{"formula": "zinc-blende GaAs", "sg": "F-43m", "case": "Pt on Ga's site, charge -2, spin 1/2, about Cs symmetry, nucleus: As with 1 Pt at 2.42 Å and 3 Ga at 2.43 to 2.44 Å, 2.42 Å from the atom with the most spin", "xc": "HSE06", "remark": "rough, as it's sensitive to the k-mesh", "quadrupole coupling eQVzz/h of ⁷⁵As [MHz]": -12.8, "field-gradient asymmetry η": 0.41}